formula & symmetry & system & functional & remark & result \\
\hline
tmm adsorbed on Al/Cu-terminated η2-CuAl(001) (axes b < c < a) & - & tmm: trimethylenemethane & r2SCAN+rVV10//rev-vdW-DF2 & the same calculation in rev-vdW-DF2 missed its lab check & formation energy (against CH4(g) and H2(g)) 2.68 eV \\
Mo(110) with no preadsorbed species & - & band of the symmetric Mo-N stretch of NH bonded to two Mo and N (mixed with the skeletal bend at NH bonded to two Mo and N; one mode per cell) at the reacting site after the step N2H4 → NHNH2* + H* (N2H4 dissociates at a bond to H), cell area 1.1 nm² & rev-vdW-DF2 & the product may have lower forms & mean length of the stretching bonds 2.156 Å \\
Ta substituting for Al at the Σ5 (310)[001] symmetric tilt grain boundary in RhAl with the CsCl structure & - & solute concentration at the boundary of 1 atom/0.84 nm² & r2SCAN meta-GGA & not checked against measurements & segregation energy from a substitutional site in bulk RhAl (negative if bound) (most stable site) -1.06 eV \\
rutile stannic oxide & P4$_{2}$/mnm, tetragonal & Bi-on-Sn substitution, charge 0, spin 1/2, about D2h symmetry, nucleus: Sn with 6 O at 2.06 to 2.07 Å, 5.73 Å from the atom with the most spin, mean of 8 alike & HSE06 hybrid DFT & - & net spin on the atom (in its Voronoi cell) 0.001 electrons; net s spin on the atom (in its PAW sphere) 0.001 electrons \\
Si–Si bond scission by OH⁻ in water for the silicon model cluster SiF$_{3}$–SiH(SiH$_{3}$)$_{2}$ & - & plus 3 explicit H2O, etchant conc. 1 M, proceeding associatively & r2SCAN-D4/SMD//B3LYP-D4 & this method missed its lab check; in ωB97M-V/SMD it lies below a neighboring minimum, so is no barrier from that side & Gibbs energy of the third transition state relative to the separated reactants (H transfer, 25 °C) -43.5 kJ/mol; Gibbs energy of the fourth transition state relative to the separated reactants (H transfer, 25 °C) -38.6 kJ/mol \\
O-deficient, Mg-doped monoclinic Hf$_{0.75}$Zr$_{0.25}$O$_{2}$ (P21/c), 6.25% of cation sites holding Mg and 3.12% of O sites empty for charge neutrality & - & fully relaxed Hf$_{23}$Zr$_{7}$Mg$_{2}$O$_{62}$ supercell, one special quasi-random structure & HSE06 hybrid DFT & not checked against measurements & mean optical permittivity 4.20 \\
monoclinic hafnium dioxide & - & defect pair of a Ba-on-Hf substitution and a S-on-O substitution, charge +1, spin 1/2, on the O site with 3 Hf at a mean 2.08 Å, about C1 symmetry, nucleus: Hf with 6 O at 2.02 to 2.22 Å and 1 S at 2.48 Å, 2.48 Å from the atom with the most spin & HSE06 hybrid DFT & this charge is never the stable one; the isotropic part lacks core polarization & isotropic ¹⁷⁷Hf hyperfine coupling a -13.0 MHz; axial ¹⁷⁷Hf hyperfine coupling b (A∥ = a + 2b) -0.95 MHz \\
Ru & P63/mmc & S migration by the interstitial mechanism, in the fastest direction, within the (001) plane, under 1 bar of S2, as if the solution stayed dilute and no compound formed & r2SCAN+rVV10 + harmonic transition-state theory on rescaled r2SCAN geometries and vibrations & not checked against measurements; the small cell strains the interstitial, raising its energy; the small cell strains the saddle, raising its energy & log10 of the permeability in atoms/(m s) (100 °C) -40.2; log10 of the permeability in atoms/(m s) (400 °C) -14.6; log10 of the permeability in atoms/(m s) (800 °C) -2.7 \\
arsenic dangling bond with two Ga neighbours and one Al neighbour plus an added H atom, near an Al$_{2}$O$_{3}$/GaAs(001) (As-terminated) interface & - & in the GaAs layer, 1.0 Å from its lower arsenic-terminated (001) boundary with Al$_{2}$O$_{3}$ (interface 2) & HSE06 hybrid DFT & one site in one model; this method missed its lab check & isotropic As-75 hyperfine coupling of the atom with the most spin (charge state +1) 820.9 MHz \\
restructured a-SiO$_{2}$ terminated by free OH after adsorption of 1.4 HF molecules per nm² & - & 1.45 nm² surface cell & r2SCAN+rVV10 & a rebuilt layer, which a real surface needn't reach; from a provisional projection; one patch of a glass that a learned potential made & mean ICOHP of the intact back bonds to Si before the modification (surface O bonded to 1 H of the added atoms) -8.95 eV; mean ICOHP of the intact back bonds to Si after the modification (surface O bonded to 1 H of the added atoms) -9.34 eV \\
clean mixed-dimer GaP(001)-(2×4) surface & - & neutral Al atom on Ga's site, 2.36 nm² surface cell & ωB97M-V//r2SCAN+rVV10 & r2SCAN+rVV10 missed its lab check & segregation energy from the sixth atomic layer to the top atomic layer (negative if favourable) 0.53 eV; segregation energy from the sixth atomic layer to the second atomic layer (a fourfold site next to one cation) (negative if favourable) 0.07 eV; segregation energy from the sixth atomic layer to the second atomic layer (a fourfold site next to two cations) (negative if favourable) 0.42 eV; segregation energy from the sixth atomic layer to the second atomic layer (a threefold site next to one cation) (negative if favourable) 0.45 eV; segregation energy from the sixth atomic layer to the fourth atomic layer (negative if favourable) -0.07 eV \\
HZO & Pc, monoclinic & defect pair of an Al-on-Hf substitution and a F-on-O substitution, polar orthorhombic phase, Hf and Zr in alternate (001) planes, charge -1, spin 1/2, on the O site with 2 Hf and 1 Zr at a mean 2.11 Å, about C1 symmetry, nucleus: Zr with 6 O at 2.05 to 2.25 Å and 1 F at 2.56 Å, with the most spin & r2SCAN on HSE06 geometries & - & net spin on the atom (in its Voronoi cell) 0.442 electrons \\
otherwise clean AlN(10-10) & - & reaction Ga(CH3)2* + H* → GaCH3* + CH4(g) (elimination from an adsorbed fragment; the group's CH3 leaves with the other site's H) at two bonded surface atoms (Al-H and N-Ga(CH3)2), 1.23 nm² cell & r2SCAN+rVV10 & not checked against measurements; the surface rearranged as it relaxed & reaction energy (to the separated products) 0.90 eV; reaction energy (to the adsorbed products, before desorption) 0.53 eV; desorption energy of the gaseous product 0.37 eV \\
interstitial Fe inside the layer in free-standing monolayer 1T-PtSe2 & - & - & r2SCAN+rVV10 & not checked against measurements & formation energy when neutral (from bcc Fe) 1.66 eV \\
amorphous In-Ga mixed oxide with a molar In-to-Ga ratio of 1:5 & - & Ga atom (bonded to 5 O; 3.87 Å from the defect) at interstitial H (charge -1; as a hydroxyl; nearest metals Ga at 2.4 Å, Ga at 2.7 Å, In at 2.7 Å, Ga at 2.8 Å and In at 3.2 Å) & r2SCAN meta-GGA & not checked against measurements; a learned potential made the glass; it may ionize in a larger cell; metals trap two of the electrons, and in HSE06 such forms are almost never as stable as charge +1; without the cell's charged background, about 0.2 eV higher per unit of positive charge; with the core hole its sign may differ & initial-state Ga 1s binding-energy shift (relative to its element's mean in the defect-free film) -0.41 eV; initial-state Ga 1s binding-energy shift (relative to the same atom without the defect) -0.09 eV \\
3C-silicon carbide & - & Au-on-Si substitution, 3C polytype, charge -2, spin 1/2, about Cs symmetry, nucleus: Si with 4 C at 1.84 to 1.91 Å, 1.84 Å from the atom with the most spin, mean of 2 alike & PBEsol on HSE06 geometries & the isotropic part lacks core polarization & isotropic ²⁹Si hyperfine coupling a 8.06 MHz; axial ²⁹Si hyperfine coupling b (A∥ = a + 2b) -0.25 MHz \\